Calculated properties

In2Ga2BAs5 (R3m) by DFT (PBEsol) → Debye temperature from elastic constants 291.2 K